First-principles data

formula  system  method  remark  result
(111) surface of silicon with one H atop every top-layer Si atom  etch step (*Si)SiF3 + HF(g) + NH3(g) → *SiH + NH3(g) + SiF4(g) (HF breaking the last Si-Si back bond, with NH3 as the proton's relay; once the site has reacted with 2 HF), A = 1.15 nm² per surface cell  RPBE//r2SCAN+rVV10  r2SCAN+rVV10 missed its lab check on barriers  activation energy of the reverse reaction, measured from an intermediate 2.02 eV
(110) face of In₀.₅Ga₀.₅As with no preadsorbed species  etch step *In + *AsH2 + HF(g) → *In-F + AsH3(g) (HF turning AsH2 into AsH3, with its F going to In; once the site has reacted with 2 HF), 1.46 nm² slab model  rev-vdW-DF2//r2SCAN+rVV10  not checked against measurements; a higher saddle may lie on the way; the alloy is an ordered stand-in; the barrier may be largely the molecule's release from another site; the saddle covers only a later part of the step; the saddle covers only part of the step  E(TS) − E(adsorbed products) 0.69 eV
O vacancy near the o-HfO₂(100)/a-SiO₂ interface  3.0 Å into the orthorhombic HfO2 from interface 1, total charge 0, reaction: among the atoms of the O vacancy + H2, a step that breaks Hf-H and forms Hf-H and Hf-H  r2SCAN+rVV10  one path at one site in one model; a more direct path may be much lower; a doubtful saddle; no saddle lies above both ends; not checked against measurements  activation energy for the reverse reaction, Ea,r 0.60 eV
near-interface trivalent germanium (two Ge back bonds, one O back bond), SiO₂ on Ge(001)  0.6 Å into the Ge from interface 1, total charge 0, reaction: Ge• + NH3 → Ge-NH2 + H  LC-ωPBE  one path at one site in one model; the bonds that change differ from those named; the released atom ends up bonded, not free; not checked against measurements  activation energy for the reverse reaction, Ea,r 0.45 eV
a-SiO₂ at a surface coverage of 4.1 OH/nm²  reaction O-H* + O-GaCl2* → (O)2GaCl* + HCl (later ligand exchange; following O-H* + GaCl3 → O-GaCl2* + HCl; the grafted Ga is bonded to one O and one OH of the surface), lateral cell size 1.45 nm²  RPBE//r2SCAN+rVV10  r2SCAN+rVV10 missed its lab check on barriers; one patch of a glass that a learned potential made; other bonds change too  E(TS) − E(adsorbed products) 0.26 eV; overall kinetic barrier (largest E_later − E_earlier over all pairs of states, counting desorption) 1.32 eV
bare Ta(110)  reaction Cl* + SiMe3* → SiMe3Cl (ligand's removal by a reducing agent's fragment; following SiMe3Cl → SiMe3* + Cl*; the grafted Si is bonded to three Ta of the surface), 1.23 nm² cell  RPBE//r2SCAN+rVV10  not checked against measurements; its electronic state is in doubt  reverse activation barrier measured from the adsorbed final state 0.23 eV
GaN(10-10) with NH₂ on every surface Ga and H on every surface N, one per atom  reaction NH2* + H2S → SH* + NH3 (surface group's replacement), lateral cell area of 0.99 nm²  RPBE//r2SCAN+rVV10  not checked against measurements; a higher saddle may lie on the way; the saddle covers only a later part of the step; the saddle covers only part of the step  reverse activation barrier measured from the adsorbed final state 1.38 eV
bare Nb(110) facet  reaction WCl5 → WCl4* + Cl* (dissociative adsorption), lateral cell area of 1.23 nm²  RPBE//r2SCAN+rVV10  r2SCAN+rVV10 missed its lab check on barriers; other bonds change too  backward reaction barrier 0.91 eV
otherwise H-saturated Ge(001)(2×1)  reaction SiH2Cl* + H* → SiH2* + HCl(g) (elimination from an adsorbed fragment; the group's Cl leaves with the other site's H) at the two atoms of one dimer (Ge-SiH2Cl and Ge-H), lateral cell area of 2.56 nm²  rev-vdW-DF2//r2SCAN+rVV10  not checked against measurements; a lower path may exist; the path's product lies well above the lowest  reverse activation barrier measured from the adsorbed final state 0.23 eV
a Si dangling bond (backed by two Si and one O) near the interface of HfO2 on Si(001)  0.4 Å into the Si from interface 1, the upper (001) face of Si against HfO2, total charge 0, reaction: Si• + NH3 → Si-NH2 + H  RPBE  one path at one site in one model; the bonds that change differ from those named; the released atom ends up bonded, not free; the products have a lower arrangement; not checked against measurements  activation energy for the reverse reaction, Ea,r 0.35 eV
Si0.5Ge0.5(100)-(2×1), with one Cl on each dimer atom  etch step (*Si)SiCl3 → *SiCl + SiCl2(g) (SiCl2 leaving; once the site has reacted with 2 HCl), at the Si that starts bonded to Cl at 2.04, Cl at 2.04, Cl at 2.04 and Si at 2.38 Å, whose 2.04 Å bond breaks, whose 2.38 Å bond breaks, 1.22 nm² cell  RPBE//r2SCAN+rVV10  r2SCAN+rVV10 missed its lab check on barriers; includes the strain of a crowded layer; may include the relief of strain in an etched pit; one random arrangement of the alloy  E(TS) − E(adsorbed products) 0.90 eV
•Si≡O_3 centre near the polar-face 4H-SiC/SiO₂ interface  4.6 Å into the amorphous SiO2 from interface 1, the Si face, (0001), of 4H-SiC against SiO2, total charge 0, reaction: Si-H + H2S → Si-SH + H2  HISS  one path at one site in one model; an end point may not be fully relaxed; the path dips below its end; the products have a lower arrangement; not checked against measurements  activation energy for the reverse reaction, Ea,r 2.41 eV; reaction energy -0.16 eV
threefold-coordinated Ge with two Si and one Ge neighbours and an unpaired dangling bond, near SiO₂ on relaxed Si₀.₂₅Ge₀.₇₅(001)  0.9 Å into the Si0.25Ge0.75 from interface 1, total charge 0, reaction: Ge-H + H′2 → Ge-H′ + HH′  r²SCAN  one path at one site in one model; the products have a lower arrangement; the same calculation in HSE06 missed its lab check  activation energy for the reverse reaction, Ea,r 2.27 eV; reaction energy 0.72 eV
(110) face of GaP with no preadsorbed species  etch step *GaCl2 + Cl2(g) → *GaCl2-Cl + Cl (on 1 P), where Cl is shared with Ga (Cl2 splitting its Cl-Cl bond; once the site has reacted with 2 Cl2), 1.25 nm² slab model  r2SCAN+rVV10  not checked against measurements; a barrierless path may exist; a higher saddle may lie on the way; a lower path may exist; the molecule first splits at other atoms; the saddle covers only a later part of the step; the saddle covers only part of the step  ΔE‡_rev 0.04 eV
interfacial O vacancy in La-doped HfO₂/SiO₂ on Si(001)  4.8 Å into the amorphous HfO2 from interface 2, the first interface of SiO2 with HfO2, total charge 0, reaction: the O vacancy + H2 → 2 H on its cations  RPBE  one path at one site in one model; not checked against measurements  activation energy for the reverse reaction, Ea,r 2.14 eV
AlN(10-10), with one OH on each top Al and one H on each top N  etch step *Al + *NH + HCl(g) + H2O(g) → *Al-Cl + *NH-H + H2O(g) (HCl splitting its H-Cl bond over Al and NH, with H2O as the proton's relay), 0.93 nm² cell  rev-vdW-DF2//r2SCAN+rVV10  not checked against measurements; a higher saddle may lie on the way; a lower path may exist; the saddle covers only a later part of the step; the saddle covers only part of the step; the surface is metastable, as it has a lower form  E(TS) − E(adsorbed products) 0.13 eV
N DB with two Si back bonds near the Si₂N₂O/(001) Si interface  0.9 Å into the amorphous Si2N2O from interface 1, total charge +1, reaction: N-H → bare N + H in a nearby bond  r²SCAN  one path at one site in one model; not checked against measurements  activation energy for the reverse reaction, Ea,r 0.54 eV
N vacancy near the interface of Si₃N₄ on the polar faces of Al₀.₂₅Ga₀.₇₅N  5.3 Å into the amorphous Si3N4 from interface 2, the N face, (000-1), of Al0.25Ga0.75N against Si3N4, total charge +2, reaction: H in the N vacancy → the vacancy + H on a nearby anion  HISS  one path at one site in one model; a route with other bond changes is lower; the products have a lower arrangement; not checked against measurements  activation energy for the reverse reaction, Ea,r 1.48 eV
a-Si₂N₂O with coverages of 1.7 nm⁻² for NH₂, 3.4 nm⁻² for OH and 3.4 nm⁻² for NH  etch step (*N)(*O)2Si(NH2) + HF(g) + HF(g) → (*N)(*O)2SiF + HF(g) + NH3(g) (HF replacing NH2, with a second HF as the proton's relay), 1.18 nm² slab cell, reaction at the Si with starting bonds of 1.63 and 1.64 Å to O and 1.71 and 1.72 Å to N, of which the 1.71 Å one is cleaved  rev-vdW-DF2//r2SCAN+rVV10  r2SCAN+rVV10 missed its lab check on barriers; a higher saddle may lie on the way; its edge-sharing tetrahedra may be unusually reactive; one patch of a glass that a learned potential made; one site of one small amorphous model; the saddle covers only a later part of the step; the saddle covers only part of the step; the surface is metastable, as it has a lower form  E(TS) − E(adsorbed products) 0.59 eV
near-interface Ga dangling bond backed by three N, SiO₂ on the polar faces of GaN  0.7 Å into the GaN from interface 1, the Ga face, (0001), of GaN against SiO2, total charge 0, reaction: among the atoms of Ga• + HF, a step that breaks N-Ga, Ga-F and O-H and forms Ga-H, Ga-F and Ga-O  HSE  one path at one site in one model; a more direct path may be much lower; the climb out of an intermediate well exceeds this barrier; more than one step, with one saddle converged; not checked against measurements  activation energy for the reverse reaction, Ea,r 0.57 eV
a Ge dangling bond (backed by two Si and one Ge) near the interface of SiO2 on relaxed Si0.75Ge0.25(001)  0.9 Å into the Si0.75Ge0.25 from interface 1, total charge 0, reaction: Ge• + NH3 → Ge-NH2 + H  r2SCAN+rVV10  one path at one site in one model; the bonds that change differ from those named; the released atom ends up bonded, not free; not checked against measurements  activation energy for the reverse reaction, Ea,r 0.04 eV
hydroxylated monoclinic ZrO2(-111), with 4.5 bridging OH per nm²  reaction (O)2Zr(NMe2)2* + H2O → (O)2Zr(NMe2)(OH)* + HNMe2 (co-reactant's ligand exchange; following O-H* + Zr(NMe2)4 → O-Zr(NMe2)3* + HNMe2 and then O-H* + O-Zr(NMe2)3* → (O)2Zr(NMe2)2* + HNMe2; the grafted Zr is bonded to four O of the surface), 1.33 nm² cell  RPBE//r2SCAN+rVV10  r2SCAN+rVV10 missed its lab check on barriers; a higher saddle may lie on the way; the saddle covers only a later part of the step; the saddle covers only part of the step  activation energy of the reverse reaction starting from an intermediate 0.29 eV
clean GaAs(111)B-2×2  reaction SiH4(g) → SiH3* + H* (dissociative adsorption) at two atoms of one trimer (bare As and bare As), 1.66 nm² cell  HSE06-D3(BJ)//r2SCAN+rVV10  r2SCAN+rVV10 missed its lab check on barriers; a lower path may exist; other bonds change too  backward reaction barrier 0.54 eV
O vacancy near the interface of amorphous HfO₂ on one-layer WSe₂  6.3 Å into the amorphous HfO2 from interface 1, total charge 0, reaction: among the atoms of the O vacancy + H2, a step that breaks Hf-O, Hf-O, Hf-O and Hf-H and forms Hf-H and Hf-O  r2SCAN+rVV10  one path at one site in one model; a more direct path may be much lower; the H2 is bound to the site; a doubtful saddle; no saddle lies above both ends; more than one step, with one saddle converged; not checked against measurements  activation energy for the reverse reaction, Ea,r 1.56 eV
β-Si₃N₄(0001) surface with 6.0 NH₂ groups and 6.0 NH groups per nm²  etch step (*N)2(*NH)Hf(NH2) + HCl(g) → (*N)2(*NH)HfCl + NH3(g) (HCl replacing NH2; Hf in place of the reacting Si atom; the site also has a dative bond to *NH), 1.50 nm² slab model  r2SCAN+rVV10  this method missed its lab check on barriers; a barrierless path may exist; a higher saddle may lie on the way; the saddle covers only a later part of the step; the saddle covers only part of the step; the saddle may be that of another motion  E(TS) − E(adsorbed products) 0.26 eV
hydroxylated m-HfO₂(-111), OH_t = 2.3 nm⁻² and OH_br = 2.3 nm⁻² (t = terminal, br = bridging)  reaction O-H* + SiPh(OMe)3 → O-SiPh(OMe)2* + MeOH (first ligand exchange), lateral cell area of 1.31 nm²  RPBE//r2SCAN+rVV10  r2SCAN+rVV10 missed its lab check on barriers; a higher saddle may lie on the way; the saddle covers only a later part of the step; the saddle covers only part of the step  reverse activation barrier measured from the adsorbed final state 1.89 eV
near-interface N-Ga3 dangling bond for HfO₂ on GaN(0001)  1.2 Å into the GaN from interface 2, the N face, (000-1), of GaN against HfO2, total charge 0, reaction: N• + H2 → N-H + H  RPBE  one path at one site in one model; the released atom ends up bonded, not free; the products have a lower arrangement; not checked against measurements  activation energy for the reverse reaction, Ea,r 2.18 eV; reaction energy -1.95 eV
hydroxylated wurtzite ZnO(0001), with 5.6 bridging OH per nm²  reaction OH* + EtOH → OEt* + H2O (surface group's replacement), 1.08 nm² cell  HSE06-D3(BJ)//r2SCAN+rVV10  not checked against measurements; a barrierless path may exist; a higher saddle may lie on the way; a lower path may exist; the polar slab has an unscreened field; the product isn't quite the equation's; the saddle covers only a later part of the step; the saddle covers only part of the step  reverse activation barrier measured from the adsorbed final state 0.03 eV
bare Ir(111) facet  reaction MoO2Cl2 → MoO2Cl* + Cl* (dissociative adsorption), lateral cell area of 1.02 nm²  RPBE//r2SCAN+rVV10  r2SCAN+rVV10 missed its lab check on barriers; a higher saddle may lie on the way; the saddle covers only a later part of the step; the saddle covers only part of the step  backward reaction barrier 0.09 eV
Si-centred dangling bond with O₂Si back-bonds near the interface of SiO₂ grown on Si(111)  1.4 Å into the amorphous SiO2 from interface 1, total charge 0, reaction: Si-H → bare Si + H in a nearby bond  HISS  one path at one site in one model; the end is hardly a minimum; the products have a lower arrangement; the same calculation in HSE06 missed its lab check  activation energy for the reverse reaction, Ea,r 0.07 eV; reaction energy 3.65 eV
V_N near the Al₂SiO₅/GaN(0001) interface  6.2 Å into the GaN from interface 2, the N face, (000-1), of GaN against Al2SiO5, total charge +2, reaction: H in the N vacancy → the vacancy + H on a nearby anion  HSE  one path at one site in one model; the products have a lower arrangement; not checked against measurements  activation energy for the reverse reaction, Ea,r 0.92 eV; reaction energy 1.39 eV
pristine amorphous Al₂O₃  etch step *AlBr + HBr(g) → *AlBr-Br + H (on 1 Br) (HBr splitting its H-Br bond; once the site has reacted with 1 HBr), initial Al coordination: O at 1.71, O at 1.79, O at 1.82, Br at 2.27 Å, lateral cell area 1.11 nm²  HSE06-D3(BJ)//r2SCAN+rVV10  not checked against measurements; a lower path may exist; one patch of a glass that a learned potential made; other bonds change too; the product isn't quite the equation's  ΔE‡_rev 0.73 eV